Compound  Theory  Smallest distance between two W atoms [angstrom]
bcc W Σ3[1-10](11 11 -4)/(1 1 16) ATGB  r2SCAN  2.51